tetragonal MgZnSe2 (No. 115), Si dopant on a Zn site (Si_Zn), ordered phase of the alloy | G0W0 from r2SCAN + r2SCAN+rVV10 relaxation energies (remark: the host's gap may be too narrow; not converged with the cell's size; not checked against measurements) | transition level above valence band (+2/0) 2.20 eV
reaction of Si(NH2)3(NHSiF3) with H2O in water to give Si(NH2)4 and SiF3(OH), purely implicit solvation in pure water, undissociated molecules at 1 M | ωB97M-V/SMD//B3LYP-D4 (remark: checked against only a few measurements) | Gibbs energy of reaction at 25 °C -18.7 kJ/mol | electronic energy of reaction -0.2 kJ/mol
Br-adsorbed Ir(100) (θ = 13.6 Br/nm², initially adsorbate-free surface), removal of one surface atom as IrBr3(g), 1.18 nm^2 surface supercell | rev-vdW-DF2//r2SCAN+rVV10 (remark: not checked against measurements; a rebuilt layer, which a real surface needn't reach; an upper bound) | removal energy (at the easiest site found, with any ligands taken from the surface) 3.09 eV
Si-H bond oxidation of SiF3-H by H2O2/HCl in water, 3 extra waters included explicitly, relative to the preassociated etchant at 1 M, multistep oxidation path | ωB97M-V/SMD//B3LYP-D4 (remark: this method missed its lab check; in ωB97M-V/SMD it lies below a neighboring minimum, so is no barrier from that side) | Gibbs energy of the first transition state relative to the separated reactants (Si-O forms and H transfer, 25 °C) 39.5 kJ/mol
rutile TiO2 (P42/mnm), F on O's site next to Mg on Ti's site, charge 0, spin 1/2, about C1 symmetry, nucleus: O with 1 Mg at 2.06 Å and 2 Ti at 2.06 to 2.11 Å, with the most spin | r2SCAN on HSE06 geometries (remark: this charge is never the stable one) | quadrupole coupling eQVzz/h of ¹⁷O -13.0 MHz | net spin on the atom (in its Voronoi cell) 0.799 electrons
interstitial O near the interfaces of HfO2 on an interfacial SiO2 layer on Si(110), 0.0 Å into the amorphous SiO2 from interface 1, the upper (110) face of Si against SiO2, bonded to 2 Si at charge +2, bonded to 2 Si at charge 0, Fermi level at the VBM of Si, against O2 molecules | HSE06 (remark: one site in one model; not checked against measurements) | formation energy (charge 0) -4.05 eV
a-SiO2 surface, F surface density 4.1 nm⁻², etch step (*O)SiF3 + Cl(g) → *O• + SiClF3(g) (Cl• breaking the last Si-O back bond, from the Si side; once the site has reacted with 2 HF), Si site, starting bonds (Å): F 1.56, F 1.57, F 1.57, O 1.60, cell 1.45 nm² | transition-state theory on HSE06-D3(BJ)//r2SCAN+rVV10 (remark: this method missed its lab check on barriers; one patch of a glass that a learned potential made; one site of one small amorphous model; semilocal DFT tends to lower or remove radicals' barriers; the products lie above the transition state; the surface is metastable, as it has a lower form) | log10 of the rate constant of crossing the barrier in s⁻¹ (from the adsorbed state, 25 °C) -13.2 | log10 of the rate constant of crossing the barrier in s⁻¹ (from the adsorbed state, 250 °C) -2.3
added argon atom in amorphous Ti35Al15N50, in one cell, at the highest saddle of the easiest endless path, with nearby atoms Ti 2.41, Ti 2.49, Ti 2.60, N 2.64, N 2.66, Ti 2.66, N 2.72, N 2.76, Ti 2.84 Å away, without zero-point energy | r²SCAN (remark: not checked against measurements; an unconverged hop may be higher; for H in metallic glasses such barriers are mostly above the measured ones; a learned potential made the glass) | activation energy of permeation (per atom, from Ar gas) 7.24 eV
tetragonal GaAlSb2 (No. 115), C dopant on an Al site (C_Al), alloy with ordered site occupancies, growth conditions best suited to forming the defect, μ_C − μ_C(elemental) = 0 eV, μ_Al − μ_Al(elemental) = -0.48 eV | r2SCAN+rVV10 with HSE06 band edges (remark: the defect may not keep this charge in a larger cell; not checked against measurements) | formation energy with Fermi level at valence band top (charge -2) 7.03 eV
bare MgO(100), one impact of a neutral 15 eV Ar atom, incident along the normal, aimed at a point 0.1 Å from the highest Mg atom, on a line that passes 0.10 Å from Mg at the top and 0.09 Å from O 2.1 Å below the top, slab at 0 K, depths below the host's highest atom, negative above it | r2SCAN molecular dynamics (remark: the total energy wasn't well conserved; one trajectory, not a mean) | kinetic energy of the slab (at 1.3 fs) 0.00 eV | kinetic energy of the slab (at 8.9 fs) 0.00 eV | kinetic energy of the slab (at 16.5 fs) 0.00 eV | kinetic energy of the slab (at 24.2 fs) 0.01 eV | kinetic energy of the slab (at 34.6 fs) 4.02 eV | kinetic energy of the slab (at 75.4 fs) 4.88 eV
a-In–Ga–Zn–O with cation ratio In:Ga:Zn = 1:2:1, O atom (of those within 4 Å) whose 1s level changes most at an O vacancy (charge 0) | LAK on r2SCAN geometries (remark: such values missed their lab check; a learned potential made the glass; some sites include a lasting rearrangement of the glass) | size of the quadrupole coupling C_Q of ¹⁷O (mean over the 4 sites where it's bonded to 1 In and 2 Ga) 5.16 MHz | size of the quadrupole coupling C_Q of ¹⁷O (mean over the 9 sites where it's bonded to 1 In, 1 Ga and 1 Zn) 4.76 MHz | size of the quadrupole coupling C_Q of ¹⁷O (mean over the 3 sites where it's bonded to 1 In, 1 Ga and 2 Zn) 2.26 MHz
β-Ga2O3 (C2/m), S on O's site next to a vacancy of Ga, on the Ga site with 4 O neighbours at a mean 1.84 Å and the O site with 3 Ga neighbours at a mean 1.87 Å, net spin 0 μB at charge +1 and 1 μB at charge 0 | r²SCAN (remark: one charge is never the lowest (negative U); the same atoms are lower as another defect; it has rearranged away from the named sites; the host also self-traps holes; such energies were too low in their lab check) | vertical emission energy if radiative (hole capture at charge 0) 0.46 eV
Hf(NEtMe)4 adsorbed on Si0.5Ge0.5(100), with OH on each dimer's Si and H on its Ge, on alternate sides of the row, molecular adsorption, coverage 0.41 nm⁻² | RPBE-D3//r2SCAN+rVV10 (remark: not checked against measurements; one random arrangement of the alloy; at best metastable, as a reacted form is lower in r2SCAN+rVV10) | adsorption energy (negative if bound) -0.96 eV
4H-silicon carbide, pair made of a Mg dopant on a Si site and a P dopant on a Si site (Mg_Si–P_Si), global-minimum configuration found for each charge state | HSE06 (remark: not checked against measurements) | transition level above valence band (+1/0) 0.34 eV | pressure coefficient of the transition level's height above the valence band (+1/0) 0 meV/GPa | pressure coefficient of the transition level's depth below the conduction band (+1/0) 2 meV/GPa
sphalerite (zinc sulfide), interstitial Ag atom (Ag_i) | r²SCAN | Bader charge of the Ag atom (defect charge +1) 0.33 e | Bader charge of the Ag atom (defect charge -1) 0.33 e
Rh_i in amorphous AlN, total cell charge 0, mean over cells of the lowest-energy site | HSE06 on r2SCAN geometries (remark: not checked against measurements; a learned potential made the glass) | solution energy (against a free Rh atom) -3.14 eV
cubic molybdenum (No. 229), (100) cleavage through a layer of substitutional Rh on Mo sites, Γ_Rh = 2.52 nm⁻² (1 per 4 primitive 2D cells), cell charge q = 0, cut between atomic planes spaced by 1.58 Å, post-cleavage state with Rh on the geometry-optimized surface | r²SCAN (remark: r2SCAN probably overstates the clean faces' magnetism) | Bader charge of Rh -0.83 e | shortest Rh-Mo distance 2.612 Å | height of Rh above the outermost host atom -0.05 Å
added oxygen atom in amorphous Ni50Zr50, average over structural realizations | r2SCAN on a learned potential's geometries (remark: a learned potential made the glass) | mean hop length along the easiest endless path 1.5 Å
heavily Ce-doped In2O3 (Ia-3) with 3.12% substitution on the In sublattice (9.5×10²⁰ cm⁻³), periodic supercell, dopant charge state q = 0, site next to 6 O, undoped r2SCAN cell parameters, site point group 2, SOC not included | TASK on r2SCAN geometries (remark: not checked against measurements; another form is close in energy, and other methods may prefer it; dopant states pin the Fermi level, so the carrier count is an estimate) | Fermi level above the conduction band edge 0.581 eV
amorphous ternary oxide containing indium and gallium in a mole ratio of 3 to 1, In atom (bonded to 6 O at 2.10 to 2.46 Å), quenched, defect-free, sample ID 5 | r2SCAN with semicore states (remark: such values missed their lab check, which had only other elements; a learned potential made the glass; the sign means little, as η is near 1) | quadrupole coupling C_Q of ¹¹⁵In -211 MHz
oxygen vacancy close to the interface between amorphous SiO2 and (-201) β-Ga2O3, 2.9 Å into β-Ga2O3 from interface 1, site bonded to 4 Ga | HISS (remark: one site in one model; not converged with the cell's size; the same calculation in HSE06 missed its lab check) | transition level above valence band of β-Ga2O3 (+2/0) 3.67 eV | transition level above valence band of β-Ga2O3 (0/-2) 4.47 eV
Ge vacancy near the GeO2/Ge(001) interface, 2.1 Å on the Ge side of interface 1, site bonded to 4 Ge atoms | HSE06 (remark: one site in one model; the defect moves or rebonds away from this site; includes a wider rearrangement of the stack; not converged with the cell's size; this method missed its lab check) | vertical level above valence band of Ge (charge -1 to -2) 0.81 eV | relaxation energy after the vertical transition (charge -1 to -2) 0.36 eV | vertical level above valence band of Ge (charge -2 to -1) 0.19 eV | relaxation energy after the vertical transition (charge -2 to -1) 0.26 eV | mass-weighted displacement ΔQ between the charge states (-1/-2) 4.4 amu^½ Å
Co(CO)3(NO)* dissociation to Co(CO)2(NO)* and CO* on Al–Co-terminated CoAl(110) with an adlayer of 14.3 Al atoms nm⁻², cell cross-section 0.91 nm^2 | harmonic transition-state theory on RPBE//rev-vdW-DF2 (remark: the surface itself rearranges; the layer rearranges into a lower form than its reference; an adsorbed state may be short-lived; only an estimate, as no saddle converged; may be too fast, as any rise to the separated fragments isn't counted) | log10 of the forward rate constant in s⁻¹ (200 °C) 9.0 | log10 of the forward rate constant in s⁻¹ (300 °C) 9.7 | log10 of the forward rate constant in s⁻¹ (400 °C) 10.2
one Y atom on free-standing monolayer h-BN with a Stone-Wales defect, at its deepest site | r2SCAN+rVV10 (remark: the atom heals the defect) | height above the sheet's mid-plane 2.36 Å | Bader charge of Y 0.41 e | Hirshfeld moment of Y 0.64 μB | net spin moment 1 μB | shortest Y-N distance 2.68 Å | shortest Y-B distance 2.73 Å